{"formula": "titanium digermanide", "sg": "P6222, #180", "xc": "DFT (LDA)", "formation energy [eV per atom]": -0.5}
{"formula": "Hf3Pd5", "sg": "P4/mmm, #123", "xc": "DFT (r2SCAN)", "formation energy [eV per atom]": -0.8}
{"formula": "Ca2CoWO6", "sg": "Fm-3m", "xc": "WC", "formation energy [eV per atom]": -2.3}
{"formula": "Pt2Ni3Al5", "sg": "P4/mmm, #123", "xc": "DFT (r2SCAN)", "formation energy [eV per atom]": -0.8}
{"formula": "ZrPd2In", "sg": "P4/mmm", "xc": "DFT (r2SCAN)", "formation energy [eV per atom]": -0.7}
{"formula": "Cu4Mg2SiGeSe4S4", "sg": "Amm2, #38", "xc": "DFT (r2SCAN)", "formation energy [eV per atom]": -0.7}
{"formula": "TaNb4Si3", "sg": "I4/mcm", "xc": "BEEF-vdW", "remark": "doubtful: it includes the strain energy of another functional's geometry", "formation energy [eV per atom]": -0.6}
{"formula": "K2TeBr4", "sg": "I4/mmm", "xc": "PBEsol+D3", "formation energy [eV per atom]": -1.5}
{"formula": "Mg8CuAuO10", "sg": "P4/m, #83", "xc": "DFT (r2SCAN)", "formation energy [eV per atom]": -2.4}
{"formula": "La4InGa3O12", "sg": "P-1", "xc": "DFT-PBEsol", "formation energy [eV per atom]": -2.7}
{"formula": "Pb3Sn2Se5", "sg": "Immm, #71", "xc": "r2SCAN+rVV10", "formation energy [eV per atom]": -0.6}
{"formula": "Hf6RuS", "sg": "P-1, #2", "xc": "DFT-PBEsol", "formation energy [eV per atom]": -0.4}